DFT-HSE06 gives As on Si's site next to a vacancy of C in 4H-SiC in P63mc (4H polytype, charge 0, spin 1/2, on the hexagonal site of Si and the quasi-cubic site of C, about Cs symmetry, nucleus: C with 4 Si at 1.87 to 1.91 Å, 4.8 Å from the atom with the most spin, mean of 2 alike) a principal ¹³C hyperfine coupling constant of smallest magnitude of 28.3 MHz, an intermediate-magnitude principal value of the ¹³C hyperfine tensor of 28.7 MHz, a ¹³C hyperfine tensor eigenvalue with the largest absolute value of 39.2 MHz and a core-polarization contribution to the ¹³C isotropic hyperfine coupling constant of -3.20 MHz.